* copper (111) (clean starting surface, added oxygen coverage 4.6 nm⁻²), recoil ejection of Cu from the surface, outward normal kick, Cu site with 9 Cu-Cu and 1 Cu-O bonds to the surface, 1.10 Å down from the uppermost atom, 0.66 nm² surface cell at 0 K: r²SCAN molecular dynamics (remark: not checked against measurements) outward kinetic energy left to the Cu once it has escaped (estimated after a recoil of 6.947 eV) 0.22 eV, outward kinetic energy left to the Cu once it has escaped (estimated after a recoil of 7.079 eV) 0.54 eV, outward kinetic energy left to the Cu once it has escaped (estimated after a recoil of 7.566 eV) 1.41 eV